DFT results

Within hybrid DFT (HSE06), Ca2Pt2Zn [Immm] is found to have a formation enthalpy of -0.94 eV per atom.
Within optPBE-vdW, NbCrB3 [Amm2] (1 + 1 superlattice) (remark: doubtful: it includes the strain energy of another functional's geometry) is found to have a formation enthalpy of -0.51 eV per atom.
LaYC4 [P4/mmm] (1 + 1 superlattice) was studied in hybrid DFT (HSE06) (remark: doubtful: it includes the strain energy of another functional's geometry), where its formation enthalpy equals -0.23 eV per atom.
Within MACE-MPA-0 (machine-learned potential), PdCu3 [I4/mmm] is found to have a formation enthalpy of -0.10 eV per atom.
Co2Zn2SnGe [Amm2] (1 + 1 superlattice) was studied in rMS-RPBEl (remark: doubtful: it includes the strain energy of another functional's geometry), where its formation enthalpy equals -0.05 eV per atom.
NiAu2Zn [P4/mmm] was studied in DFT (LDA) (remark: doubtful: it includes the strain energy of another functional's geometry), where its formation enthalpy equals -0.13 eV per atom.
Cu4SnGeS2Te4 [Pmm2] (1 + 1 superlattice) was studied in hybrid DFT (HSE06), where its formation enthalpy equals -0.24 eV per atom.
Within DFT (r2SCAN), Pd2AlCu [Pmmm] (3 + 3 superlattice) is found to have a formation enthalpy of -0.58 eV per atom.
Within RPA@r2SCAN, tetragonal YNbO4 [I41/a] is found to have a formation enthalpy of -3.39 eV per atom.
ZrNbMo2SiGe [Pm] (1 + 1 superlattice) was studied in hybrid DFT (HSE06), where its formation enthalpy equals -0.61 eV per atom.
Within OFR2, TaTiIr2Rh2Zn2 [P-4m2] (1 + 1 superlattice) (remark: doubtful: it includes the strain energy of another functional's geometry) is found to have a formation enthalpy of -0.67 eV per atom.
MgHf2 [R-3m] was studied in RPA@r2SCAN, where its formation enthalpy equals 0.04 eV per atom.
Within MACE-MPA-0 (machine-learned potential), RuBC [Pmm2] (1 + 1 superlattice) is found to have a formation enthalpy of 0.27 eV per atom.
CrCo2In Heusler alloy was studied in WC, where its formation enthalpy equals 0.17 eV per atom.
chalcopyrite AgGaS2 was studied in DFT (PBEsol), where its formation enthalpy equals -0.52 eV per atom. In the lab, it shows a formation enthalpy of -0.7846 eV/atom (298 K, EMF).
Within DFT (LDA), Li4Ag [I4/m] (remark: doubtful: it includes the strain energy of another functional's geometry) is found to have a formation enthalpy of -0.12 eV per atom.